rev-vdW-DF2 gives the surface reaction cyclo[C(CC)CCC(CH<sub>2</sub>)CHCH](ads) → cyclo[C(CC)CCC(CH)CHCH](ads) + H(ads) on Ru(10-15) a C-H separation at the saddle point for the dissociating bond of 1.57 angstrom, an imaginary frequency of the transition state (magnitude, rigid slab) of 863 1/cm, a net Bader charge of the adsorbate at the transition state of -1.79 e and an E<sub>ZPE</sub>(TS) − E<sub>ZPE</sub>(IS) of -0.17 eV.